r2SCAN+SOC predicts that Ag1 Ba4 Zn1 (P4/mmm) has a density of states within about 0.4 eV of the Fermi energy of 0.984 states/eV per atom.